In3NPAs in Cm by GGA-PBEsol → volume 22.4 Å^3/atom